Calculated properties

Pd-Hg compound Pd5Hg [C2/m, #12] / DFT-LDA / ρ 13.63 g/cm^3 / formation energy with respect to competing phases 23 meV/atom / N(EF) 1.35 per eV per atom
barium thallium oxide (Ba5Tl3O) [P4/nmm, #129] / r2SCAN meta-GGA / ρ 6.55 g/cm^3 / formation energy with respect to competing phases 56 meV/atom / cohesive energy 3.09 eV atom⁻¹ / N(EF) 0.18 per eV per atom
Sn5CdHg6Cu11BTe24 [P1, #1] / HSEsol / ρ 6.81 g/cm^3
thallium barium fluoride (Tl2Ba5F12) [R-3m, #166] / r2SCAN+rVV10 / ρ 5.61 g/cm^3 / formation energy with respect to competing phases 17 meV/atom / cohesive energy 5.11 eV atom⁻¹